First-principles data

Calculations on monoclinic K3Cr(CO3)(PO4) (P2_1/m) with r2SCAN+U yield a CBM effective mass of 2.00 m_0.
Calculations on orthorhombic Ba2OS (Pmn2_1) with r2SCAN+rVV10 yield an electron effective mass for density of states calculations of 0.57 m_0, an effective density of states at the conduction band edge at 300 K of 1.1e+19 per cm³, a gap to the next-higher conduction band of 0.88 eV, a hole effective mass mp* of 1.1 m_0, an effective hole mass for density of states calculations of 1.6 m_0 and a Nv at 300 K of 5.3e+19 per cm³.
Calculations on rhombohedral BaZn2(PO4)2 (R-3) with r2SCAN yield an energy separation ΔE to the next valence band of 0.00 eV.
Calculations on La4AsSe3 (I4/mmm) with r2SCAN+rVV10 yield a density of states at the Fermi level of 0.50 per eV per atom.
With r2SCAN, we obtain for tetragonal VCrCo2 (P4/mmm) an average net Bader charge per V atom of 0.98 e, an average net Bader charge per Cr atom of 0.57 e and an average net Bader charge per Co atom of -0.78 e.
Calculations on monoclinic Ba2FeO4 (P2_1/c) with HSE06 yield a calculated Eg of 2.48 eV.
Calculations on monoclinic Ba6Te3SCl2 (C2/m) with r2SCAN+rVV10 yield a first-neighbor distance r(Ba–S) of 3.19 Å, a first-neighbor distance r(Ba–Cl) of 3.30 Å and a first-neighbor distance r(Ba–Te) of 3.37 Å.
Calculations on tetragonal Hf2TiZn3 (P4/mmm) with r2SCAN yield a density of states at the Fermi level of 0.25 per eV per atom.
With r2SCAN, we obtain for tetragonal MnPt6Cu (P4/mmm) an average net Bader charge per Mn atom of 1.14 e, an average net Bader charge per Pt atom of -0.27 e and an average net Bader charge per Cu atom of 0.49 e.
With r2SCAN, we obtain for orthorhombic ZrZn (Pnma) an Im ε_inter at ħω = 3 eV of 12 and an Im ε_inter at ħω = 5 eV of 6.3.
With r2SCAN, we obtain for orthorhombic MgAg3Au (Cmcm) a DOS at the Fermi level (SOC included) of 0.26 per eV per atom.
With r2SCAN, we obtain for CaNi4P3 (P4/mmm) an unscreened free-electron (Drude) plasma energy of 4.66 eV, an unscreened plasma energy (minimum over polarisation directions) of 4.03 eV, a lowest plasmon excitation energy of 19.44 eV, an absorptance averaged over the solar spectrum in the opaque limit of 45 %, a light transmittance τv of a 10 nm layer of 38 % and a spectral extent of optical hyperbolicity of 0.00 eV.
With r2SCAN shifted to the HSE06 gap, we obtain for monoclinic K3Gd(PO4)2 (P2_1/m) a refractive index at 589 nm in a direction 20° from the a axis of 1.62, a b-axis refractive index at 589 nm of 1.62 and a refractive index at 21° from [001] at a wavelength of 589 nm of 1.63.
Calculations on cubic Nb6SnSb (Pm-3) with r2SCAN yield a Vzz(Nb) of 3.70 ×10²¹ V/m², an electric field gradient asymmetry η at the niobium nucleus of 0.48, a magnitude of the Nb quadrupole coupling constant of 28.6 MHz, a highest pure quadrupole resonance frequency of niobium of 4.68 MHz, a Vzz(Sn) of 0.00 ×10²¹ V/m² and a Vzz(Sb) of 0.00 ×10²¹ V/m².
With r2SCAN, we obtain for orthorhombic RbPbCuF6 (Imma) an electron effective mass for density of states calculations of 7.6 m_0, an effective density of states at the conduction band edge at 300 K of 5.2e+20 per cm³, an energy offset of the next same-spin conduction band of 0.60 eV, a hole effective mass mp* of 2.4 m_0, an effective hole mass for density of states calculations of 3.4 m_0 and a Nv at 300 K of 1.5e+20 per cm³.
Calculations on monoclinic Ca3La2Pt2 (C2/m) with r2SCAN yield an elastic shear modulus of 12.9 GPa, a Young modulus of 34.2 GPa, a Poisson coefficient of 0.32, a density ρ of 6.02 g cm⁻³, a bulk modulus of 31.0 GPa and a universal anisotropy factor AU of 0.60.